DFT results

Compound & System & Method & Remark & Lower limit of log10 of the uptake rate on Mo(110) over that on methoxylated cristobalite (250 °C) & Lower limit of log10 of the uptake rate on Mo(110) over that on methoxylated cristobalite (400 °C) & Lower limit of log10 of the uptake rate on Mo(110) over that on methoxylated cristobalite (550 °C) & Upper limit of log10 of the uptake rate on Mo(110) over that on methoxylated cristobalite (250 °C) & Upper limit of log10 of the uptake rate on Mo(110) over that on methoxylated cristobalite (400 °C) & Upper limit of log10 of the uptake rate on Mo(110) over that on methoxylated cristobalite (550 °C) \\
\hline
bare Mo(110) versus α-cristobalite SiO2(101) with 4.9 OCH3 per nm² & initial uptake of MoOCl4 with no inhibitor, precursor partial pressure 10 Pa & transition-state theory on optB88-vdW//r2SCAN+rVV10 (no better than guessing on published processes) & r2SCAN+rVV10 missed its lab check on sticking probabilities; first steps on ideal surfaces, not a film's selectivity; the limits are for a further step that takes 1 s or no time; this approach missed its lab check on selectivity; uptake on Mo(110) may be too high & 10.8 & 9.6 & 8.8 & 13.3 & 14.5 & 15.2 \\